DFT results

When a defect pair of a nitrogen-on-boron antisite defect and the hydrogen interstitial in hexagonal BN (at the measured lattice, charge -2, spin 1/2, about C1 symmetry) is calculated with r²SCAN on HSE06 geometries, the combined contribution of all boron atoms to the net spin magnetisation is 0.05 electrons, the combined contribution of all hydrogen atoms to the net spin magnetisation is 0.02 electrons and the combined contribution of all nitrogen atoms to the net spin magnetisation is 0.94 electrons.